[r²SCAN] GdMg3 [Fm-3m]: B_0 = 41 GPa